Computed values

[PBEsol] hexagonal Ba-Pt-Sn compound BaPtSn (space group P-6m2), wavelength: 532, thickness: 10: smallest eigenvalue of the plasma frequency tensor = 3.75 eV, reflectance at 532 nm = 46 %, plasmonic quality factor −ε_1/ε_2 at 532 nm = 0.35, CIELAB lightness = 76, a* = 7, CIE b* = 13
[PBEsol with the coupling to phonons] cubic Li-Ir-Al compound Li2IrAl (space group F-43m): Sommerfeld coefficient = 3.31 mJ/(mol K²)